Calculated properties

## freestanding ZrO2 membrane with (101) faces and 8 cation layers, derived from the polar oIII polymorph (Pca2_1), P ∥ c, 1×2 cell, 1 O²⁻ moved (P− face → P+ face) per 74 Å²
r2SCAN on r2SCAN+rVV10 geometries results
remark: not checked against measurements; the bare film is only metastable
(E − E_bare)/N for N charge pairs placed on the film's surfaces: -1.683 eV